Ni3Pd2Cu [P-3m1], at 3 GPa
functional: mBEEF
mean density of states in a window of roughly ±0.2 eV centred on EF: 0.477 states/eV per atom
spin polarization around the Fermi energy: -38.65 %
max. atomic spin moment ms: 1.092 Bohr magnetons

CsPo [Pbam]
functional: B3PW91
calculated Eg (direct): 1.895 eV

BaAgCl6 [R-3m]
functional: SevenNet-0 (machine-learned potential)
enthalpy of formation: -1.06 eV/atom

LaRu2SiP [I4mm]
functional: DFT-PBEsol
volume: 16.9 Å³ per atom